Compound & Case & Functional & Remark & Energy referenced to the polar Pca21 film [meV per formula unit] \\
\hline
monoclinic (P21/c) HfO2 with uncompensated vacancies on 1.56% of the O sites & clamped to the polar phase's (111) plane at 0% biaxial strain, in its own lowest orientation, Hf32O63 cell & GGA-PBEsol & not checked against measurements; the monoclinic phase is strongly distorted & 40.1 \\